DFT results

barium metaniobate in No. 55 by r2SCAN (remark: doubtful) -> hole mass (harmonic mean over directions) 1.882 m_e
CaLaSi2, (001)-oriented film, slab thickness of about 13 Å, indexed in the ordered cell, Si atoms nearest the surface replaced with Ge by HSE06 -> work function 3.74 eV
RbKCdO2 in I4mm by WC -> hole mass (harmonic mean over directions) 2.172 m_e
Ca4Zn3Sn in R-3m by PET-MAD-S 1.6 (machine-learned potential) (remark: without LO-TO splitting) -> highest zone-center phonon 186 cm⁻¹
α-lithia, Al(Li) center, 1/32 substitution by PBEsol -> substitution energy 4.61 eV
Mg2CuGaS4 in No. 121, Se(S) center, 1/16 substitution by LDA -> theoretical widest gap near the Fermi level 1.508 eV, theoretical gap between filled and empty levels 1.508 eV
LaPt4Zn in No. 216, V(La)^{×} center, supercell size: 24 atoms by r2SCAN -> density of states within about 0.4 eV of the Fermi level 0.612 states/eV per atom
Ir7Rh3 in No. 2, Pt(Rh) center (next to 12 Ir), 1/9 substitution by PBEsol -> density of states within about 0.4 eV of the Fermi level 1.077 states/eV per atom
ScIn4GaN6 in P3, Ge substituting for In (site 1 of 2), 1 in 12 by vdW-DF2 (remark: doubtful: it includes the strain energy of another functional's geometry) -> substitution energy 0.05 eV
Be2ZnTe3 in Cc, (010) surface, 6.1 Å film by HSE06 -> surface energy 0.38 J/m²
NaAgN2O4 in No. 43 by DSH -> theoretical widest gap near the Fermi level 5.833 eV, theoretical gap between filled and empty levels 5.833 eV
NaAgF4 in No. 140, O(i)^{×} center, supercell size: 24 atoms, reference: pure elements by MACE-MPA-0 (machine-learned potential) -> formation energy 1.79 eV
LuAP in No. 74, Li(i)^{×} center, supercell size: 40 atoms, reference: pure elements by WC (remark: doubtful: it includes the strain energy of another functional's geometry) -> formation energy 4.12 eV
TaPd7 in No. 12, V(Pd)^{×} center (next to 12 Pd), Pd-rich environment, 32 atoms per supercell by HSE06 (remark: doubtful: it includes the strain energy of another functional's geometry) -> formation energy 1.54 eV
ZrTi2Se6 in C2/m, sheet, 2 layers by vdW-DF3-opt1 -> work function 5.55 eV
AuCu3 in Pmmm, Li substituting for Au, 1 in 8 by r2SCAN -> substitution energy -0.31 eV
ScInGaN3 in No. 8, Ga(i)^{×} center, supercell size: 36 atoms, reference: pure elements by PET-OMat-S (machine-learned potential) -> formation energy 3.65 eV
Cs2AgPbCl6 in No. 225 by PBEsol -> volume 29.8 Å³ per atom
BiTe2Br4 in No. 2, Sb(Te) center (site 2 of 2), 1/8 substitution by LDA -> net spin moment of the cell 1 μB, largest spin moment on one atom 0.224 μB
MgSc2Ru4Al in P4/mmm, neutral Al vacancy, 32-atom cell by r2SCAN -> mean outward shift of the defect site's first shell of neighbours -0.311 Å, largest shift of a host atom 0.343 Å
CaFeNiSi2(1 0 0) slab in No. 119, 9.7-Å-thick slab by WC -> magnetic moment 0.22 μB per atom
ordered LaNiGe0.5Si0.5(11-20) slab in No. 187, 4.1-Å-thick slab by r2SCAN -> density of states within about 0.2 eV of the Fermi level 1.099 states/eV per atom
TlGeVCl6 in No. 149 by r²SCAN+rVV10 -> largest spin moment on one atom 1.871 μB
ordered In0.5Al0.5P0.25As0.75(11-20) slab in No. 156, 10.3-Å-thick slab by WC -> electron affinity 3.78 eV
Rh4InSn6 in No. 121 by HSE06 (remark: doubtful: it includes the strain energy of another functional's geometry) -> formation energy -0.54 eV per atom
Zr8Bi in No. 139 by PBEsol (remark: without LO-TO splitting) -> highest zone-center phonon 181 cm⁻¹
Ca2ScBiO6 in No. 14 by SevenNet-l3i5+D3(BJ) (machine-learned potential) -> bulk modulus 139 GPa
Cu3NbS2Te2 in No. 35, Nb(i)^{×} center, supercell size: 32 atoms by r2SCAN -> largest shift of a host atom 2.888 Å
RbLaSe2(11-20) slab in No. 166, 17.6-Å-thick slab by WC -> electron affinity 2.33 eV
Cs2SiS3 in No. 12, V(Si)^{×} center, supercell size: 36 atoms by r2SCAN -> theoretical widest gap near the Fermi level 1.917 eV, theoretical gap between filled and empty levels 0.761 eV
germanium(IV) sulfide in No. 43, Ir(Ge) center (site 1 of 2), 8.33% Ir substitution by PBEsol -> net spin moment of the cell 1 μB, largest spin moment on one atom 0.351 μB
Li2NiO3 in C2/m, Cu substituting for Ni, 1 in 8 by PBEsol+SOC -> net spin moment of the cell 1 μB, largest spin moment on one atom 0.370 μB, largest orbital moment on one atom, in size 0.015 μB